{"compound": "bare wurtzite ZnO(10-10)", "system": "recoil ejection of Zn from the surface, kick 25° from the outward normal at a random open azimuth to the Zn atom, which has 3 Zn-O bonds to the surface and lies 0.34 Å below the highest atom, 1.34 nm² cell at 0 K", "method": "r2SCAN molecular dynamics", "remark": "not checked against measurements", "estimated kinetic energy remaining in the outward motion of Zn once free of the surface, given a recoil of 9.671 eV [eV]": 0.27, "estimated kinetic energy remaining in the outward motion of Zn once free of the surface, given a recoil of 10.3 eV [eV]": 1.03}